Calculated properties

Crystal	Space group	Method	Remark	Heat of formation [eV/atom]	experimental value
Nb6PtAg	Pm-3, cubic	r²SCAN+rVV10	-	-0.1	-
Na2CdZn3AlGaSe8	P1, triclinic	AM05	doubtful: it includes the strain energy of another functional's geometry	-0.7	-
CaGaH5	P21, monoclinic	HSE	doubtful: it includes the strain energy of another functional's geometry	-0.2	-
SrTaO3	P4/mbm, tetragonal	r²SCAN+D3(BJ)-ATM	-	-3.2	-
Zr2ZnC	P63/mmc, hexagonal	GGA-PBEsol	-	-0.6	-
SrPdCu4	P-6m2, hexagonal	PET-OMat-S (machine-learned potential)	-	-0.2	-
LaLi2InO4	P-3m1, trigonal	r²SCAN+D3(BJ)-ATM	-	-2.3	-
Sr2ScAuO6	Fm-3m	MACE-MPA-0 (machine-learned potential)	-	-2.2	-
Cs2LaLuS4	P-3m1	r²SCAN+D3(BJ)-ATM	-	-2.2	-
Ba3Ti2O6	I4/mmm, tetragonal	GGA-PBEsol	-	-2.9	-
TaTiC	Cm	PET-OMat-S (machine-learned potential)	-	-0.6	-
Li2YO6I	R-3, rhombohedral	SevenNet-0+D3(BJ) (machine-learned potential)	-	-1.9	-
W2STe3	P-3m1, trigonal	r²SCAN	doubtful: it includes the strain energy of another functional's geometry	-0.2	-
Ru3Ga	Fm-3m, cubic	SevenNet-l3i5 (machine-learned potential)	-	0.1	-
ZrAu3	P63/mmc, hexagonal	optB86b-vdW	-	-0.5	-
TaNi2Si2	I4/mmm	RPA@r²SCAN	-	-0.4	-
Hf3Se4Te2	P3m1	optPBE-vdW	-	-1.2	-
TaNb2C2	P4/mbm, tetragonal	PET-OMat-S (machine-learned potential)	-	-0.2	-
Nb3VC2N2	Pmm2, orthorhombic	r²SCAN+SOC	doubtful: it includes the strain energy of another functional's geometry	-0.9	-
copper(II) selenite	P-1, triclinic	rVV10	not the ground state	-0.7	CuSeO3 (orthorhombic, Pbca): formation enthalpy = -431.5 kJ/mol (298 K)
SrMgScPt2	I-4m2, tetragonal	r²SCAN	-	-1.0	-
Cd5Be3Se4Te4	R3m, rhombohedral	MACE-MPA-0 (machine-learned potential)	-	-0.4	-
Cu4Si	I4/m	HSE	-	-0.1	-
beta-PbO	Pbcm	SCAN+rVV10	-	-1.2	formation enthalpy = -217.3 kJ/mol (massicot (yellow), 298.15 K)
Ta4SiC2As	P-6m2, hexagonal	rev-vdW-DF2	-	-0.6	-
MnP-type tungsten monophosphide	Pnma, orthorhombic	GGA-PBEsol	-	-0.5	-
La2ZnHfO6	R-3, rhombohedral	r²SCAN	-	-3.3	-
V2Ir3Ga	P4/mmm, tetragonal	LDA	doubtful: it includes the strain energy of another functional's geometry	-0.5	-
Al2Ga2P2BiSb	Pmm2, orthorhombic	GGA-PBEsol	-	-0.2	-
WPt2Ni2	C2/m, monoclinic	mBEEF	-	-0.3	-
CsAuF5	C2/m, monoclinic	GGA-PBEsol	doubtful	-1.6	-
Pb2CaAsBr2Cl	P4/mmm, tetragonal	GGA-PBEsol	-	-1.1	-